Within optB88-vdW, HfCuGeSi (P4/nmm) is found to have an electronic density of states near the Fermi level (within about 0.2 eV) of 0.414 states/eV per atom.
Within DFT-PBEsol, VMo2 (P-3m1) is found to have an electronic density of states near the Fermi level (within about 0.2 eV) of 0.563 states/eV per atom, a mean carrier speed at the Fermi energy of 6.361 10⁵ m/s, a modulus of rigidity (Hill average) of 103.3 GPa, a polycrystalline Young's modulus (Hill) of 273.1 GPa, a C11 of 390.5 GPa and a C12 of 176.5 GPa.
Within MS1, MoSi2C3 (I-4m2) is found to have an electronic density of states near the Fermi level (within about 0.2 eV) of 0.520 states/eV per atom.
Within DFT-PBEsol, PrFe2 (Fd-3m) (remark: doubtful) is found to have an electronic density of states near the Fermi level (within about 0.2 eV) of 2.354 states/eV per atom, a spin polarisation in the vicinity of the Fermi level of -72.07 % and a maximum spin magnetic moment on a single atom of 1.923 μ_B.
Within TPSS, Al5N4P (Imm2) is found to have an electronic density of states near the Fermi level (within about 0.2 eV) of 0.055 states/eV per atom.
Within SCAN, Zn3Al5 (Cmmm) is found to have an electronic density of states near the Fermi level (within about 0.2 eV) of 0.345 states/eV per atom.
Within hybrid DFT (HSE06), RhPd (P-3m1) is found to have an electronic density of states near the Fermi level (within about 0.2 eV) of 0.969 states/eV per atom and a mean carrier speed at the Fermi energy of 4.088 10⁵ m/s.
As2O2Te (I4/mmm) was studied in DFT (LDA), where its electronic density of states near the Fermi level (within about 0.2 eV) equals 0.124 states/eV per atom.